Calculated properties

zirconium titanium vanadium silicide Zr2TiVSi4 in #47, at 7.5 gigapascals / DFT-PBE / maximum first-shell Ti–neighbour separation r_max 2.866 angstrom / ΔV/V_0 -5.249 %
Ti2ZnSn in Pmmm, at 3 GPa / DFT-PBEsol / maximum first-shell Ti–neighbour separation r_max 2.982 angstrom / ΔV/V_0 -2.383 %